Calculated properties

Task: estimate the PBEsol+DMFT result for RuIrNi<sub>4</sub>Al<sub>2</sub>C [P4/mmm, #123].
Answer: largest persistent d-electron local moment in the paramagnet 0.149 μB, largest equal-time local magnetic moment of any d shell 1.486 μB and quasiparticle mass renormalisation 1.320

Task: estimate the rVV10 result for nickel chloride [P2<sub>1</sub>/c, #14] (lattice parameters set to PdCl<sub>2</sub> values).
Answer: Hill shear modulus 9.81 GPa, VRH Young's modulus 24.00 GPa and ν<sub>VRH</sub> 0.224